amorphous InGaZnO_x (In/Ga/Zn molar ratio 3/2/1), O atom (bonded to 2 Ga and 1 Zn; 2.86 Å from the defect) at interstitial H (charge -1; as H on metal; nearest metals Zn at 1.7 Å, Zn at 1.8 Å, Ga at 3.1 Å, Zn at 3.1 Å and Ga at 3.2 Å) by HSE06 on r²SCAN geometries (remark: such values missed their lab check; a learned potential made the glass; usually not the lowest form at this charge) -> oxygen-17 quadrupolar coupling C_Q 5.36 MHz
N_O-H complex near the a-HfO2/a-In3GaZn2O8 interface, 0.5 Å into the amorphous In3GaZn2O8 from interface 1 by HISS (remark: one site in one model; a metastable level in HSE06; the passivant doesn't stay bonded at the defect; includes a wider rearrangement of the stack; the same calculation in HSE06 missed its lab check) -> E_t − E_v (+6/+5), a-In3GaZn2O8 2.19 eV, E_t − E_v (+3/+2), a-In3GaZn2O8 1.73 eV, E_t − E_v (+2/+1), a-In3GaZn2O8 1.59 eV
F-terminated bixbyite In2O3(111) (3.4 F nm⁻²), ligand transfer F* + HI → I* + HF, which hands I to a top In atom (originally bonded to 3 O and 3 F), 1.78 nm² cell by rev-vdW-DF2//r²SCAN+rVV10 (remark: r2SCAN+rVV10 missed its lab check on barriers; the reagent may bind far more strongly at the surface's O) -> forward activation barrier starting from the adsorbed reactant 0.56 eV, max_(i<j) (E_j − E_i) along the reaction path, including desorption 0.93 eV
rutile GeO2 (P42/mnm) with a 4.17% Si fraction on the Ge sublattice (1.5×10²¹ cm⁻³), periodic array of neutral dopants, at the undoped r2SCAN lattice, no spin-orbit coupling by LAK on r²SCAN geometries (remark: not checked against measurements) -> free-carrier-to-dopant ratio n_free/N_dop (carriers in host bands) 0.00